Simulation summary

Mg3Ni4Al (space group P4/mmm, #123) by r²SCAN → minimum Ni–Al interatomic distance 2.46 Å, minimum Mg–Ni interatomic distance 2.61 Å
Cs2IF7 (space group C2/c, #15) by r²SCAN → electron m* (∥ c) 2.4 m₀, me* along b 9.4 m₀, electron effective mass perpendicular to the bc plane 27 m₀